Within MACE-MPA-0 (machine-learned potential), AlB₃N₄ in P6₃mc is found to have a mixing energy relative to AlN and BN in the P63mc structure of 233.5 meV/atom.